Relaxed structures from a DFT study of these cases:
- interstitial Cl in HfB2 (P6/mmm)
- a neutral B vacancy in HfB2 (P6/mmm)
- Cl trapped at a vacancy of B in HfB2 (P6/mmm)
- a neutral Hf vacancy in HfB2 (P6/mmm)
- Cl trapped at a vacancy of Hf in HfB2 (P6/mmm)
- Cl migration by the interstitial mechanism in HfB2 (P6/mmm)

They can include metastable forms, forms that only their symmetry keeps from distorting, and reference structures, such as a clean host or a free molecule. Many lattices were held, and may come from another functional. Learned potentials proposed many of the starting structures, and made any amorphous part.

A supercell (128 B, 1 Cl and 64 Hf atoms), relaxed in r2SCAN:
193
Lattice="-6.2663 -10.8536 0 -12.5327 0 0 0 0 -13.9056" pbc="T T T"
Hf -6.272 0 -13.904
Hf -3.128 0.001 -13.904
B -17.233 -9.43 -12.419
B -10.965 -1.424 -12.421
B -14.133 -9.941 -12.171
B -10.966 -9.948 -12.173
B -7.798 -9.941 -12.172
B -12.538 -9.047 -12.17
B -9.394 -9.048 -12.17
B -15.625 -8.899 -12.213
B -6.308 -8.898 -12.211
B -15.635 -7.167 -12.185
B -12.532 -7.239 -12.171
B -9.398 -7.239 -12.171
B -6.296 -7.166 -12.186
B -14.095 -6.313 -12.171
B -10.966 -6.345 -12.171
B -7.839 -6.313 -12.173
B -4.701 -6.297 -12.185
B -10.965 -4.556 -12.186
B -14.104 -4.541 -12.171
B -7.827 -4.54 -12.173
B -4.7 -4.508 -12.171
B -12.564 -3.686 -12.185
B -9.37 -3.687 -12.186
B -6.268 -3.614 -12.171
B -3.134 -3.614 -12.171
B -12.574 -1.955 -12.213
B -9.357 -1.955 -12.212
B -6.272 -1.805 -12.17
B -3.128 -1.806 -12.17
B -7.868 -0.912 -12.173
B -4.701 -0.904 -12.173
B -1.532 -0.912 -12.171
Cl -10.967 -0.001 -11.581
Hf -14.094 -8.127 -10.418
Hf -10.966 -8.142 -10.426
Hf -7.837 -8.127 -10.418
Hf -4.7 -8.092 -10.41
Hf -12.533 -5.441 -10.424
Hf -9.399 -5.441 -10.423
Hf -6.267 -5.412 -10.423
Hf -3.133 -5.412 -10.424
Hf -10.966 -2.761 -10.41
Hf -14.104 -2.726 -10.418
Hf -7.829 -2.725 -10.419
Hf -4.7 -2.711 -10.426
Hf -6.248 0.001 -10.415
Hf -3.152 0 -10.415
Hf -15.469 -10.852 -10.201
Hf -0.198 -0.001 -10.199
B -17.232 -9.943 -8.659
B -10.966 -9.944 -8.665
B -12.516 -9.034 -8.664
B -9.418 -9.035 -8.663
B -15.659 -7.224 -8.675
B -12.527 -7.232 -8.678
B -9.405 -7.232 -8.678
B -6.272 -7.225 -8.675
B -14.099 -6.328 -8.68
B -10.967 -6.331 -8.681
B -7.835 -6.328 -8.679
B -4.7 -6.322 -8.682
B -14.1 -4.525 -8.68
B -10.966 -4.531 -8.682
B -7.832 -4.525 -8.679
B -4.699 -4.522 -8.681
B -12.54 -3.628 -8.675
B -9.394 -3.628 -8.675
B -6.262 -3.621 -8.678
B -3.139 -3.621 -8.678
B -6.248 -1.818 -8.663
B -3.15 -1.819 -8.664
B -10.967 -0.91 -8.659
B -4.701 -0.909 -8.665
B -14.049 -9.925 -8.62
B -7.882 -9.925 -8.62
B -15.656 -9.024 -8.646
B -6.278 -9.024 -8.645
B -12.543 -1.829 -8.646
B -9.388 -1.828 -8.646
B -7.784 -0.927 -8.62
B -1.618 -0.928 -8.619
Hf -14.092 -8.132 -6.937
Hf -10.966 -8.137 -6.941
Hf -7.84 -8.133 -6.936
Hf -4.701 -8.133 -6.942
Hf -12.533 -5.427 -6.947
Hf -9.401 -5.427 -6.947
Hf -6.265 -5.425 -6.947
Hf -3.134 -5.426 -6.947
Hf -10.966 -2.72 -6.942
Hf -7.826 -2.72 -6.937
Hf -4.701 -2.716 -6.941
Hf -1.574 -2.721 -6.937
Hf -9.392 0 -6.935
Hf -6.251 0.001 -6.921
Hf -3.149 0 -6.921
Hf -0.008 0.001 -6.935
B -17.232 -9.947 -5.213
B -14.096 -9.948 -5.205
B -10.965 -9.947 -5.201
B -7.835 -9.948 -5.206
B -15.665 -9.042 -5.211
B -12.532 -9.045 -5.208
B -9.402 -9.044 -5.208
B -6.268 -9.043 -5.21
B -15.664 -7.232 -5.216
B -12.53 -7.235 -5.21
B -9.401 -7.235 -5.209
B -6.267 -7.232 -5.216
B -14.1 -6.33 -5.213
B -10.967 -6.332 -5.214
B -7.833 -6.33 -5.214
B -4.7 -6.328 -5.218
B -14.099 -4.523 -5.213
B -10.966 -4.524 -5.218
B -7.833 -4.523 -5.214
B -4.699 -4.521 -5.214
B -12.535 -3.621 -5.216
B -9.399 -3.62 -5.216
B -6.266 -3.617 -5.209
B -3.136 -3.618 -5.21
B -12.534 -1.81 -5.211
B -9.398 -1.81 -5.211
B -6.265 -1.809 -5.208
B -3.134 -1.808 -5.208
B -10.967 -0.906 -5.213
B -7.831 -0.905 -5.206
B -4.701 -0.906 -5.201
B -1.57 -0.905 -5.205
Hf -14.098 -8.139 -3.482
Hf -10.967 -8.145 -3.479
Hf -7.835 -8.14 -3.482
Hf -4.699 -8.133 -3.489
Hf -12.534 -5.434 -3.49
Hf -9.398 -5.434 -3.489
Hf -6.268 -5.419 -3.489
Hf -3.132 -5.419 -3.49
Hf -10.967 -2.72 -3.489
Hf -7.831 -2.713 -3.482
Hf -4.699 -2.708 -3.479
Hf -1.568 -2.714 -3.482
Hf -9.397 0 -3.481
Hf -6.266 0 -3.473
Hf -3.134 0.001 -3.473
Hf -0.002 0 -3.481
B -17.232 -9.943 -1.776
B -15.665 -9.037 -1.754
B -6.268 -9.037 -1.754
B -15.654 -7.214 -1.775
B -12.529 -7.241 -1.754
B -9.401 -7.241 -1.753
B -6.277 -7.213 -1.776
B -14.098 -6.327 -1.761
B -10.967 -6.349 -1.758
B -7.836 -6.327 -1.762
B -4.701 -6.297 -1.786
B -10.965 -4.556 -1.786
B -14.101 -4.526 -1.761
B -7.83 -4.526 -1.762
B -4.699 -4.504 -1.758
B -12.545 -3.639 -1.776
B -9.389 -3.64 -1.776
B -6.265 -3.612 -1.753
B -3.137 -3.612 -1.754
B -12.534 -1.816 -1.754
B -9.398 -1.816 -1.754
B -10.967 -0.91 -1.777
B -10.966 -9.951 -1.739
B -14.098 -9.947 -1.748
B -7.833 -9.948 -1.748
B -12.531 -9.048 -1.747
B -9.403 -9.048 -1.747
B -6.263 -1.805 -1.747
B -3.135 -1.805 -1.747
B -7.833 -0.905 -1.748
B -4.7 -0.902 -1.739
B -1.568 -0.906 -1.748
Hf -4.7 -8.032 -0.126
Hf -10.966 -2.821 -0.127
Hf -9.391 0.001 -0.062
Hf -0.009 0 -0.062
Hf -14.087 -8.118 -0.022
Hf -10.966 -8.146 -0.005
Hf -7.845 -8.119 -0.021
Hf -12.534 -5.447 -0.021
Hf -9.397 -5.447 -0.022
Hf -6.269 -5.406 -0.022
Hf -3.132 -5.407 -0.021
Hf -7.821 -2.734 -0.021
Hf -4.7 -2.707 -0.005
Hf -1.579 -2.735 -0.022

A supercell (128 B, 1 Cl and 64 Hf atoms), relaxed in r2SCAN:
193
Lattice="-6.2663 -10.8536 0 -12.5327 0 0 0 0 -13.9056" pbc="T T T"
Cl -17.238 -9.952 -13.448
B -10.966 -9.946 -12.152
B -12.523 -9.047 -12.157
B -9.411 -9.047 -12.157
B -12.529 -7.233 -12.165
B -9.402 -7.233 -12.165
B -14.096 -6.321 -12.157
B -10.967 -6.331 -12.161
B -7.837 -6.322 -12.156
B -4.701 -6.303 -12.152
B -14.097 -4.523 -12.152
B -10.966 -4.526 -12.165
B -7.835 -4.523 -12.153
B -4.7 -4.511 -12.153
B -12.54 -3.627 -12.157
B -9.394 -3.626 -12.156
B -6.263 -3.616 -12.15
B -3.139 -3.615 -12.15
B -6.257 -1.815 -12.153
B -3.143 -1.815 -12.154
B -7.809 -0.919 -12.152
B -4.701 -0.911 -12.15
B -1.593 -0.92 -12.152
B -14.083 -9.945 -12.143
B -7.848 -9.945 -12.141
B -15.654 -7.224 -12.143
B -6.277 -7.225 -12.142
B -12.536 -1.824 -12.141
B -9.396 -1.823 -12.142
B -15.57 -8.989 -11.971
B -6.365 -8.989 -11.969
B -10.967 -1.018 -11.969
B -17.234 -9.95 -11.744
Hf -14.07 -8.123 -10.394
Hf -10.966 -8.138 -10.421
Hf -7.864 -8.125 -10.393
Hf -4.701 -8.102 -10.372
Hf -12.531 -5.428 -10.421
Hf -9.401 -5.428 -10.42
Hf -6.271 -5.416 -10.414
Hf -3.129 -5.416 -10.414
Hf -10.968 -2.747 -10.393
Hf -7.826 -2.723 -10.414
Hf -4.7 -2.713 -10.421
Hf -1.574 -2.723 -10.414
Hf -9.367 -0.019 -10.372
Hf -6.255 -0.002 -10.414
Hf -3.146 -0.002 -10.414
Hf -0.034 -0.019 -10.371
B -17.232 -9.949 -8.667
B -14.089 -9.947 -8.675
B -10.966 -9.948 -8.682
B -7.843 -9.947 -8.674
B -15.662 -9.042 -8.666
B -12.526 -9.046 -8.676
B -9.409 -9.046 -8.676
B -6.273 -9.043 -8.665
B -15.659 -7.228 -8.675
B -12.526 -7.231 -8.678
B -9.406 -7.231 -8.677
B -6.273 -7.228 -8.674
B -14.097 -6.325 -8.676
B -10.967 -6.332 -8.678
B -7.838 -6.324 -8.675
B -4.701 -6.318 -8.672
B -14.098 -4.523 -8.682
B -10.966 -4.53 -8.677
B -7.834 -4.523 -8.682
B -4.7 -4.518 -8.684
B -12.539 -3.625 -8.676
B -9.396 -3.625 -8.675
B -6.266 -3.618 -8.681
B -3.135 -3.617 -8.682
B -12.536 -1.818 -8.674
B -9.396 -1.819 -8.674
B -6.263 -1.811 -8.684
B -3.137 -1.811 -8.684
B -10.968 -0.911 -8.665
B -7.822 -0.912 -8.672
B -4.701 -0.906 -8.682
B -1.58 -0.912 -8.671
Hf -14.096 -8.138 -6.951
Hf -7.838 -8.138 -6.95
Hf -4.701 -8.135 -6.952
Hf -6.269 -5.424 -6.952
Hf -3.132 -5.424 -6.953
Hf -10.967 -2.718 -6.95
Hf -7.832 -2.716 -6.952
Hf -4.701 -2.714 -6.957
Hf -1.569 -2.717 -6.953
Hf -9.396 -0.003 -6.952
Hf -6.264 0 -6.953
Hf -3.137 0 -6.953
Hf -0.005 -0.003 -6.953
Hf -10.966 -8.139 -6.949
Hf -12.532 -5.427 -6.949
Hf -9.401 -5.427 -6.948
B -17.233 -9.949 -5.234
B -14.094 -9.948 -5.228
B -10.966 -9.945 -5.23
B -7.838 -9.948 -5.229
B -15.665 -9.044 -5.224
B -12.531 -9.043 -5.223
B -9.404 -9.043 -5.222
B -6.27 -9.044 -5.225
B -15.663 -7.231 -5.228
B -12.53 -7.234 -5.22
B -9.403 -7.234 -5.22
B -6.27 -7.232 -5.227
B -14.097 -6.33 -5.223
B -10.968 -6.332 -5.22
B -7.838 -6.33 -5.223
B -4.701 -6.328 -5.231
B -14.096 -4.524 -5.23
B -10.966 -4.526 -5.22
B -7.836 -4.524 -5.23
B -4.7 -4.522 -5.23
B -12.534 -3.623 -5.222
B -9.401 -3.622 -5.223
B -6.266 -3.618 -5.229
B -3.136 -3.618 -5.229
B -12.534 -1.814 -5.229
B -9.398 -1.814 -5.227
B -6.266 -1.809 -5.23
B -3.134 -1.809 -5.23
B -10.967 -0.907 -5.225
B -7.831 -0.907 -5.231
B -4.702 -0.907 -5.229
B -1.571 -0.907 -5.229
Hf -12.522 -10.852 -3.506
Hf -9.413 -10.853 -3.506
Hf -14.093 -8.136 -3.496
Hf -10.966 -8.138 -3.485
Hf -7.841 -8.136 -3.496
Hf -4.701 -8.13 -3.513
Hf -12.531 -5.428 -3.485
Hf -9.403 -5.429 -3.484
Hf -6.273 -5.418 -3.505
Hf -3.127 -5.418 -3.506
Hf -10.967 -2.722 -3.496
Hf -7.829 -2.723 -3.505
Hf -4.701 -2.714 -3.503
Hf -1.572 -2.725 -3.506
Hf -9.391 -0.006 -3.513
Hf -0.009 -0.005 -3.512
B -17.231 -9.948 -1.922
B -14.067 -9.947 -1.783
B -10.966 -9.946 -1.763
B -7.866 -9.947 -1.784
B -15.658 -9.04 -1.771
B -12.524 -9.043 -1.755
B -9.41 -9.043 -1.756
B -6.275 -9.04 -1.773
B -15.648 -7.209 -1.783
B -6.284 -7.208 -1.783
B -14.093 -6.325 -1.755
B -7.84 -6.324 -1.756
B -4.702 -6.275 -1.826
B -14.097 -4.524 -1.763
B -7.836 -4.524 -1.763
B -4.701 -4.5 -1.775
B -12.537 -3.628 -1.756
B -9.397 -3.627 -1.756
B -6.263 -3.616 -1.766
B -3.14 -3.616 -1.768
B -12.548 -1.838 -1.784
B -9.385 -1.837 -1.783
B -6.248 -1.82 -1.775
B -3.154 -1.821 -1.774
B -10.967 -0.914 -1.772
B -7.786 -0.934 -1.826
B -4.702 -0.911 -1.768
B -1.618 -0.934 -1.827
B -12.531 -7.235 -1.747
B -9.4 -7.235 -1.746
B -10.967 -6.331 -1.742
B -10.966 -4.523 -1.746
Hf -4.696 -7.827 -0.11
Hf -9.127 -0.152 -0.11
Hf -0.277 -0.16 -0.111
Hf -14.106 -8.144 -0.001
Hf -10.966 -8.138 -0.003
Hf -7.825 -8.145 0
Hf -12.531 -5.428 -0.003
Hf -9.403 -5.429 -0.004
Hf -6.283 -5.39 -0.006
Hf -3.115 -5.389 -0.006
Hf -10.966 -2.704 0
Hf -7.81 -2.746 -0.006
Hf -4.701 -2.714 -0.007
Hf -1.593 -2.749 -0.007
Hf -6.225 -0.003 -0.006
Hf -3.177 -0.005 -0.007

A supercell (127 B, 1 Cl and 64 Hf atoms), relaxed in r2SCAN:
192
Lattice="-6.2663 -10.8536 0 -12.5327 0 0 0 0 -13.9056" pbc="T T T"
Hf -15.657 -10.85 -13.894
Hf -18.762 -10.816 -13.864
Hf -12.55 -10.847 -13.903
Hf -14.106 -8.136 -13.901
Hf -10.98 -8.128 -13.902
Hf -4.704 -8.138 -13.904
Hf -12.53 -5.436 -13.893
Hf -9.399 -5.425 -13.893
Hf -6.27 -5.424 -13.902
Hf -3.136 -5.424 -13.904
Hf -14.111 -2.766 -13.862
Hf -10.921 -2.74 -13.858
Hf -7.836 -2.715 -13.895
B -17.225 -9.943 -12.152
B -14.101 -9.944 -12.157
B -10.967 -9.948 -12.178
B -7.84 -9.942 -12.164
B -15.667 -9.04 -12.161
B -12.539 -9.042 -12.162
B -9.401 -9.04 -12.169
B -6.272 -9.041 -12.169
B -15.668 -7.234 -12.162
B -12.537 -7.236 -12.159
B -9.404 -7.234 -12.158
B -6.266 -7.231 -12.162
B -14.104 -6.334 -12.16
B -10.967 -6.333 -12.156
B -7.835 -6.329 -12.162
B -4.703 -6.33 -12.161
B -14.101 -4.533 -12.152
B -10.963 -4.531 -12.15
B -7.832 -4.522 -12.155
B -4.704 -4.524 -12.162
B -12.531 -3.621 -12.157
B -6.27 -3.618 -12.161
B -3.141 -3.616 -12.168
B -12.53 -1.81 -12.165
B -9.391 -1.806 -12.15
B -6.269 -1.806 -12.159
B -3.142 -1.805 -12.165
B -10.963 -0.905 -12.159
B -7.832 -0.903 -12.157
B -4.705 -0.906 -12.169
B -1.575 -0.9 -12.19
B -9.392 -3.623 -12.146
Hf -15.667 -10.85 -10.425
Hf -12.534 -10.85 -10.426
Hf -6.271 -10.852 -10.434
Hf -14.102 -8.139 -10.428
Hf -10.969 -8.141 -10.427
Hf -7.834 -8.14 -10.422
Hf -4.701 -8.137 -10.426
Hf -12.536 -5.427 -10.425
Hf -9.4 -5.429 -10.423
Hf -6.266 -5.428 -10.428
Hf -3.136 -5.427 -10.426
Hf -10.967 -2.712 -10.422
Hf -7.832 -2.712 -10.424
Hf -4.702 -2.712 -10.423
Hf -1.57 -2.71 -10.434
Hf -3.134 0 -10.434
B -17.235 -9.947 -8.691
B -14.098 -9.947 -8.691
B -10.966 -9.948 -8.691
B -7.834 -9.949 -8.691
B -15.669 -9.044 -8.691
B -12.535 -9.044 -8.691
B -9.401 -9.046 -8.691
B -6.267 -9.046 -8.691
B -15.668 -7.234 -8.691
B -12.534 -7.237 -8.691
B -9.402 -7.236 -8.691
B -6.268 -7.234 -8.691
B -14.102 -6.33 -8.691
B -10.969 -6.333 -8.691
B -7.835 -6.331 -8.691
B -4.702 -6.33 -8.691
B -14.101 -4.521 -8.691
B -10.968 -4.523 -8.691
B -7.835 -4.52 -8.691
B -4.701 -4.522 -8.691
B -12.536 -3.616 -8.691
B -9.401 -3.617 -8.691
B -6.268 -3.618 -8.691
B -3.134 -3.617 -8.691
B -12.534 -1.808 -8.691
B -9.399 -1.807 -8.691
B -6.267 -1.806 -8.691
B -3.134 -1.808 -8.691
B -10.969 -0.903 -8.691
B -7.834 -0.902 -8.691
B -4.701 -0.904 -8.691
B -1.569 -0.904 -8.691
Hf -15.667 -10.85 -6.956
Hf -12.534 -10.85 -6.955
Hf -14.102 -8.139 -6.953
Hf -10.969 -8.142 -6.955
Hf -7.834 -8.14 -6.96
Hf -4.701 -8.137 -6.955
Hf -12.536 -5.427 -6.956
Hf -9.399 -5.429 -6.958
Hf -6.266 -5.428 -6.953
Hf -3.136 -5.427 -6.955
Hf -10.967 -2.712 -6.959
Hf -7.832 -2.712 -6.958
Hf -4.702 -2.712 -6.958
Hf -6.27 -10.852 -6.947
Hf -1.57 -2.71 -6.948
Hf -3.134 0 -6.947
B -17.224 -9.943 -5.229
B -14.101 -9.944 -5.224
B -10.967 -9.948 -5.203
B -7.84 -9.942 -5.217
B -15.666 -9.04 -5.22
B -12.539 -9.043 -5.219
B -9.401 -9.04 -5.212
B -6.272 -9.041 -5.212
B -15.668 -7.234 -5.22
B -12.537 -7.236 -5.223
B -9.403 -7.234 -5.224
B -6.266 -7.231 -5.22
B -14.104 -6.335 -5.222
B -10.967 -6.333 -5.226
B -7.835 -6.329 -5.219
B -4.703 -6.33 -5.22
B -14.1 -4.533 -5.23
B -10.963 -4.531 -5.231
B -7.832 -4.522 -5.226
B -4.703 -4.524 -5.22
B -12.531 -3.621 -5.225
B -9.392 -3.623 -5.236
B -6.27 -3.618 -5.221
B -3.14 -3.616 -5.213
B -12.53 -1.81 -5.216
B -9.391 -1.806 -5.231
B -6.269 -1.806 -5.222
B -3.142 -1.805 -5.216
B -10.963 -0.906 -5.223
B -7.832 -0.903 -5.224
B -4.704 -0.906 -5.212
B -1.575 -0.9 -5.192
Hf -15.657 -10.85 -3.487
Hf -18.761 -10.816 -3.518
Hf -12.55 -10.847 -3.478
Hf -9.446 -10.827 -3.462
Hf -14.106 -8.136 -3.48
Hf -10.979 -8.128 -3.479
Hf -7.847 -8.114 -3.476
Hf -4.704 -8.138 -3.477
Hf -12.53 -5.436 -3.488
Hf -9.399 -5.425 -3.488
Hf -6.27 -5.424 -3.479
Hf -3.136 -5.424 -3.477
Hf -14.11 -2.767 -3.52
Hf -10.921 -2.74 -3.524
Hf -7.836 -2.715 -3.486
Hf -4.729 -2.715 -3.476
B -17.238 -9.954 -1.738
B -14.111 -9.944 -1.738
B -11.003 -9.927 -1.738
B -7.916 -9.698 -1.737
B -15.673 -9.041 -1.738
B -12.55 -9.035 -1.738
B -9.447 -8.973 -1.738
B -6.293 -9.026 -1.738
B -15.671 -7.233 -1.738
B -12.543 -7.228 -1.738
B -9.434 -7.197 -1.738
B -6.262 -7.216 -1.738
B -14.106 -6.327 -1.738
B -10.969 -6.325 -1.738
B -7.839 -6.319 -1.738
B -4.71 -6.325 -1.738
B -10.945 -4.559 -1.738
B -14.097 -4.516 -1.738
B -7.833 -4.522 -1.738
B -4.714 -4.535 -1.738
B -12.464 -3.7 -1.738
B -9.384 -3.628 -1.738
B -6.28 -3.619 -1.738
B -3.163 -3.606 -1.738
B -12.167 -2.022 -1.739
B -3.393 -1.863 -1.737
B -9.36 -1.808 -1.738
B -6.319 -1.797 -1.738
Cl -1.155 -1.15 -1.738
B -10.865 -0.924 -1.738
B -7.842 -0.906 -1.738
B -4.787 -0.901 -1.738
Hf -9.446 -10.826 -0.013
Hf -7.847 -8.114 0
Hf -4.729 -2.715 0

A supercell (128 B, 1 Cl and 63 Hf atoms), relaxed in r2SCAN:
192
Lattice="-6.2663 -10.8536 0 -12.5327 0 0 0 0 -13.9056" pbc="T T T"
Hf -4.733 -8.176 -13.899
Hf -7.826 -8.143 -13.902
Hf -10.965 -2.706 -13.903
Hf -9.448 -0.01 -13.899
Cl -0.716 -0.412 -13.739
B -17.258 -9.963 -12.153
B -14.112 -9.951 -12.166
B -10.961 -9.946 -12.173
B -15.684 -9.055 -12.155
B -12.537 -9.044 -12.169
B -15.675 -7.245 -12.166
B -12.534 -7.236 -12.168
B -9.398 -7.229 -12.158
B -14.101 -6.334 -12.169
B -10.965 -6.33 -12.165
B -7.831 -6.329 -12.159
B -4.703 -6.336 -12.167
B -14.095 -4.519 -12.173
B -10.96 -4.524 -12.158
B -7.829 -4.519 -12.164
B -4.694 -4.519 -12.17
B -9.397 -3.617 -12.159
B -6.261 -3.615 -12.172
B -3.12 -3.614 -12.172
B -6.261 -1.804 -12.17
B -3.111 -1.796 -12.164
B -7.839 -0.904 -12.167
B -4.691 -0.894 -12.172
B -9.393 -9.029 -12.147
B -6.277 -9.038 -12.131
B -6.267 -7.235 -12.148
B -12.517 -3.619 -12.148
B -9.399 -1.809 -12.148
B -10.966 -0.916 -12.132
B -7.841 -9.85 -11.996
B -12.451 -1.865 -11.996
B -1.526 -0.881 -12.016
Hf -12.533 -10.851 -10.434
Hf -18.784 -10.844 -10.366
Hf -9.402 -10.841 -10.419
Hf -14.098 -8.139 -10.426
Hf -10.972 -8.132 -10.42
Hf -7.838 -8.105 -10.385
Hf -4.699 -8.137 -10.418
Hf -15.665 -5.428 -10.434
Hf -12.53 -5.435 -10.42
Hf -9.396 -5.424 -10.424
Hf -6.259 -5.415 -10.423
Hf -14.09 -2.721 -10.419
Hf -10.939 -2.735 -10.386
Hf -7.819 -2.712 -10.423
Hf -4.691 -2.708 -10.434
Hf -9.397 0 -10.418
B -17.223 -9.943 -8.675
B -14.097 -9.946 -8.687
B -10.969 -9.945 -8.688
B -7.834 -9.942 -8.672
B -15.662 -9.042 -8.687
B -12.534 -9.045 -8.689
B -9.402 -9.037 -8.684
B -6.264 -9.035 -8.676
B -15.663 -7.234 -8.687
B -12.534 -7.236 -8.689
B -9.404 -7.227 -8.676
B -6.259 -7.225 -8.678
B -14.101 -6.331 -8.689
B -10.966 -6.33 -8.684
B -7.831 -6.322 -8.679
B -4.697 -6.326 -8.686
B -14.098 -4.526 -8.688
B -10.961 -4.529 -8.676
B -7.828 -4.519 -8.684
B -4.695 -4.519 -8.689
B -12.528 -3.623 -8.684
B -9.391 -3.62 -8.679
B -6.263 -3.615 -8.69
B -3.132 -3.619 -8.691
B -12.527 -1.812 -8.672
B -9.387 -1.807 -8.678
B -6.262 -1.805 -8.689
B -3.133 -1.808 -8.687
B -10.957 -0.906 -8.676
B -7.828 -0.904 -8.686
B -4.701 -0.902 -8.691
B -1.565 -0.903 -8.683
Hf -18.796 -10.852 -6.955
Hf -9.407 -10.851 -6.956
Hf -14.099 -8.14 -6.954
Hf -10.97 -8.137 -6.952
Hf -12.532 -5.431 -6.952
Hf -6.262 -5.422 -6.951
Hf -3.135 -5.429 -6.953
Hf -14.101 -2.72 -6.956
Hf -7.827 -2.711 -6.951
Hf -4.699 -2.712 -6.955
Hf -6.269 0 -6.953
Hf -7.835 -8.134 -6.947
Hf -4.697 -8.136 -6.949
Hf -9.398 -5.425 -6.948
Hf -10.963 -2.717 -6.947
Hf -9.395 0.001 -6.949
B -17.232 -9.948 -5.22
B -14.102 -9.949 -5.215
B -10.974 -9.947 -5.224
B -7.837 -9.947 -5.228
B -15.669 -9.046 -5.212
B -12.538 -9.046 -5.217
B -9.405 -9.039 -5.224
B -6.268 -9.043 -5.219
B -15.667 -7.237 -5.215
B -12.537 -7.238 -5.215
B -9.404 -7.23 -5.22
B -6.265 -7.231 -5.218
B -14.104 -6.334 -5.217
B -10.968 -6.332 -5.22
B -7.833 -6.327 -5.218
B -4.702 -6.332 -5.216
B -14.102 -4.529 -5.224
B -10.964 -4.528 -5.22
B -7.832 -4.521 -5.216
B -4.701 -4.525 -5.217
B -12.531 -3.625 -5.224
B -9.396 -3.619 -5.218
B -6.269 -3.619 -5.214
B -3.139 -3.626 -5.226
B -12.534 -1.813 -5.228
B -9.396 -1.809 -5.218
B -6.27 -1.808 -5.217
B -3.138 -1.811 -5.221
B -10.966 -0.906 -5.219
B -7.836 -0.905 -5.216
B -4.71 -0.905 -5.226
B -1.571 -0.906 -5.239
Hf -9.422 -10.851 -3.519
Hf -14.104 -8.143 -3.478
Hf -10.977 -8.134 -3.486
Hf -7.839 -8.13 -3.499
Hf -4.704 -8.143 -3.476
Hf -12.533 -5.439 -3.486
Hf -9.4 -5.426 -3.477
Hf -6.266 -5.423 -3.479
Hf -3.139 -5.437 -3.476
Hf -14.109 -2.734 -3.519
Hf -10.961 -2.723 -3.499
Hf -7.83 -2.714 -3.479
Hf -4.706 -2.716 -3.485
Hf -9.405 -0.002 -3.476
Hf -6.279 0.001 -3.476
Hf -0.004 -0.002 -3.509
B -1.596 -0.921 -1.973
B -7.851 -9.925 -1.859
B -12.521 -1.836 -1.859
B -9.397 -9.04 -1.763
B -12.528 -3.617 -1.763
B -3.122 -1.802 -1.77
B -17.264 -9.967 -1.736
B -14.116 -9.953 -1.736
B -10.966 -9.948 -1.746
B -15.691 -9.059 -1.741
B -6.286 -9.065 -1.742
B -12.542 -9.046 -1.739
B -15.678 -7.247 -1.736
B -12.538 -7.238 -1.737
B -9.4 -7.237 -1.745
B -6.274 -7.247 -1.748
B -14.105 -6.338 -1.739
B -10.968 -6.332 -1.74
B -7.834 -6.335 -1.742
B -4.707 -6.342 -1.736
B -14.099 -4.522 -1.746
B -10.968 -4.521 -1.745
B -7.834 -4.522 -1.739
B -4.7 -4.524 -1.737
B -9.403 -3.616 -1.742
B -6.267 -3.618 -1.736
B -3.128 -3.618 -1.749
B -9.413 -1.809 -1.748
B -6.269 -1.808 -1.737
B -10.995 -0.911 -1.742
B -7.846 -0.905 -1.736
B -4.698 -0.899 -1.749
Hf -12.542 -10.851 -0.001
Hf -9.395 -10.833 -0.025
Hf -14.111 -8.146 0.001
Hf -10.964 -8.14 -0.001
Hf -15.668 -5.435 -0.001
Hf -12.532 -5.424 -0.002
Hf -9.4 -5.427 0.001
Hf -6.268 -5.434 0.001
Hf -14.08 -2.719 -0.026
Hf -7.84 -2.711 0.001
Hf -4.689 -2.707 -0.004
